| Compound | System | Theory | Remark | Activation barrier [eV] | Reverse barrier (from the adsorbed products) [eV] |
|---|---|---|---|---|---|
| otherwise H-covered 2×1 Si(001) under an in-plane strain of −3.0% | reaction Cl* + H* → HCl(g) (recombinative desorption; both atoms leave one Si atom) with both atoms from the first of two neighbouring top atoms that aren't dimerised (SiH-Cl and SiH-H), lateral cell area of 2.22 nm² | RPBE//r2SCAN+rVV10 | r2SCAN+rVV10 missed its lab check on barriers | 2.21 | 0.55 |